First-principles data

r2SCAN+rVV10 run on hydroxylated (-111) surface of monoclinic HfO2 with 2.3 terminal and 2.3 bridging OH groups per nm², N atom (in C10H24MoN3; bonded to 2 C and Mo, and to Hf of the surface) of the adsorbed product of the step O-H* + Mo(NtBu)2(NMe2)2 → O-Mo(NtBu)2(NMe2)* + HNMe2, surface coverage 0.76 nm⁻² (remark: the product may have lower forms) finished: shortest bond length N-C = 1.47 Å, longest bond length N-C = 1.48 Å, bond length N-Mo = 2.09 Å, bond length N-Hf (to the surface) = 2.48 Å, height above the adsorbate-free surface's top heavy atom = 0.7 Å
r2SCAN+rVV10 run on bare Ru(0001), N atom (in C4H10NSi; bonded to 2 C and Si, and to Ru of the surface) of reacted SiH3(NEt2) (split into C4H10NSi (on Ru) and 3 × H (on Ru)), coverage 0.99 per nm² (remark: other products may be lower) finished: shortest bond length N-C = 1.48 Å, longest bond length N-C = 1.49 Å, bond length N-Si = 1.82 Å, bond length N-Ru (to the surface) = 2.22 Å, height above the adsorbate-free surface's top heavy atom = 2.3 Å
r2SCAN+rVV10 run on clean (110) surface of molybdenum, N atom (in C2H6N; bonded to 2 C, and to 2 Mo of the surface) of reacted Ta(NMe2)5 (split into C8H24N4Ta (on Mo) and C2H6N (on Mo)), surface coverage 0.89 nm⁻² (remark: other products may be lower) finished: shortest bond length N-C = 1.46 Å, longest bond length N-C = 1.47 Å, shortest bond length N-Mo (to the surface) = 2.16 Å, longest bond length N-Mo (to the surface) = 2.25 Å, height above the adsorbate-free surface's top heavy atom = 1.9 Å
r2SCAN+rVV10 run on hydroxylated m-ZrO2(-111) slab with 4.5 bridge-bonded OH per nm² of surface, N atom (in C2H7NOZr; bonded to 2 C and Zr, and to Zr of the surface) of the adsorbed product of the step (O)2Zr(NMe2)2* + H2O → (O)2Zr(NMe2)(OH)* + HNMe2 (earlier: Zr(NMe2)4 binds at O-H and loses NMe2 as HNMe2, then the grafted group loses NMe2 as HNMe2 to another O-H), surface coverage 0.75 nm⁻² (remark: the product may have lower forms) finished: shortest bond length N-C = 1.46 Å, longest bond length N-C = 1.47 Å, bond length N-Zr = 2.34 Å, bond length N-Zr (to the surface) = 2.32 Å, height above the adsorbate-free surface's top heavy atom = 1.0 Å
r2SCAN+rVV10 run on bare NiAl(110) surface, N atom (bonded to 2 C and Si, and to Al of the surface; one of 2 alike) of intact adsorbed SiH(NMe2)3, surface coverage 1.08 nm⁻² (remark: at best metastable, as a reacted form is lower) finished: shortest bond length N-C = 1.48 Å, longest bond length N-C = 1.49 Å, bond length N-Si = 1.78 Å, bond length N-Al (to the surface) = 2.28 Å, height above the adsorbate-free surface's top heavy atom = 2.5 Å
r2SCAN+rVV10 run on bare Rh(111), N atom (bonded to 2 C and Sn, and to Rh of the surface; one of 2 alike) of intact adsorbed Sn(NMe2)4, coverage 1.01 per nm² (remark: partly dissociated, with a bond stretched by over 18%; at best metastable, as a reacted form is lower) finished: shortest bond length N-C = 1.45 Å, longest bond length N-C = 1.46 Å, bond length N-Sn = 2.43 Å, bond length N-Rh (to the surface) = 2.08 Å, height above the adsorbate-free surface's top heavy atom = 2.2 Å
r2SCAN+rVV10 run on α-cristobalite SiO2(101) surface with 4.9 single silanol groups per nm², N atom (in C10H23MoN3; bonded to 2 C and Mo) of the adsorbed product of the step O-Mo(NtBu)2(NMe2)* + O → O-Mo(NtBu)2(NMeCH2)* + OH (earlier: Mo(NtBu)2(NMe2)2 binds at O-H and loses NMe2 as HNMe2), surface coverage 0.61 nm⁻² (remark: the product may have lower forms) finished: shortest bond length N-C = 1.29 Å, longest bond length N-C = 1.47 Å, bond length N-Mo = 2.11 Å, height above the adsorbate-free surface's top heavy atom = 1.8 Å
r2SCAN+rVV10 run on clean α-Al2O3(0001), N atom (in C8H24N4Ta; bonded to 2 C and Ta, and to Al of the surface; one of 2 alike) of reacted Ta(NMe2)5 (split into C8H24N4Ta (on Al and O) and C2H6N (on Al)), surface coverage 0.73 nm⁻² (remark: other products may be lower) finished: shortest bond length N-C = 1.47 Å, longest bond length N-C = 1.48 Å, bond length N-Ta = 2.19 Å, bond length N-Al (to the surface) = 1.93 Å, height above the adsorbate-free surface's top heavy atom = 2.3 Å
r2SCAN+rVV10 run on clean (111) surface of iridium, N atom (bonded to 2 C and Si, and to Ir of the surface) of intact adsorbed SiMe3(NMe2), surface coverage 0.98 nm⁻² finished: shortest bond length N-C = 1.48 Å, longest bond length N-C = 1.49 Å, bond length N-Si = 1.85 Å, bond length N-Ir (to the surface) = 2.31 Å, height above the adsorbate-free surface's top heavy atom = 2.5 Å
r2SCAN+rVV10 run on amorphous InGaZnO4 with 6.9 OH per nm², N atom (bonded to 2 C and Ta; accepting an H bond from O; one of 2 alike) of intact adsorbed Ta(NMe2)5, coverage 0.86 per nm² (remark: one small patch, and a learned potential made the glass; the surface is metastable, as it has a lower form; at best metastable, as a reacted form is lower) finished: shortest bond length N-C = 1.46 Å, longest bond length N-C = 1.47 Å, bond length N-Ta = 2.07 Å, hydrogen-bond length from H to its acceptor (accepted from O) = 1.98 Å, height above the adsorbate-free surface's top heavy atom = 1.4 Å
r2SCAN+rVV10 run on TiN(111), with a full layer of O in the places of the next N, and H on one O in three, N atom (in C5H9N2, which has no bond to the surface; bonded to 3 C; one of 2 alike) of reacted 1,3-dimethylimidazol-2-ylidene (turned into C5H9N2 (with H from the slab, with no bond to the surface)), coverage 1.08 per nm² (remark: an idealized termination; other products may be lower) finished: shortest bond length N-C = 1.33 Å, longest bond length N-C = 1.45 Å, height above the adsorbate-free surface's top heavy atom = 2.5 Å
r2SCAN+rVV10 run on Si(100)-(2×1) slab with one OH at the same end of every dimer in a row and one H at the opposite end, N atom (in C11H24N3Zr; bonded to 2 C and Zr; accepting an H bond from O; one of 2 alike) of reacted ZrCp(NMe2)3 (turned into C11H24N3Zr (with H from the slab, on O)), surface coverage 0.85 nm⁻² (remark: other products may be lower) finished: shortest bond length N-C = 1.45 Å, longest bond length N-C = 1.46 Å, bond length N-Zr = 2.18 Å, hydrogen-bond length from H to its acceptor (accepted from O) = 1.60 Å, height above the adsorbate-free surface's top heavy atom = 1.3 Å